DFT results

With r2SCAN, we obtain for an isolated Zn solute atom in TaRu3 (#221) a Zn solution enthalpy of -0.26 eV, a ΔH_sol(Zn) at saturation of 0.40 eV and a misfit volume of Zn of -0.1 Å³.
Calculations on a dilute Zn solute in Fe2Ir3 (R-3m) with r2SCAN yield a Zn solution enthalpy of -0.38 eV, a ΔH_sol(Zn) at saturation of 0.16 eV and a misfit volume of Zn of 1.1 Å³.
Calculations on an isolated Zn solute atom in HfGe (#62) with r2SCAN yield a Zn solution enthalpy of 0.24 eV, a ΔH_sol(Zn) at saturation of 0.25 eV and a misfit volume of Zn of -0.5 Å³.
With r2SCAN, we obtain for an isolated Zn solute atom in ScHfN2 (#166) a Zn solution enthalpy of 1.16 eV, a ΔH_sol(Zn) at saturation of 1.16 eV and a misfit volume of Zn of -1.8 Å³.
With PBEsol, we obtain for an isolated Zn solute atom in Ti6CN (#163) a Zn solution enthalpy of 1.44 eV, a ΔH_sol(Zn) at saturation of 1.99 eV and a misfit volume of Zn of -2.7 Å³.
With r2SCAN, we obtain for an isolated Zn solute atom in Y2Ge5 (#59) a Zn solution enthalpy of 0.46 eV, a ΔH_sol(Zn) at saturation of 0.72 eV and a misfit volume of Zn of 1.1 Å³.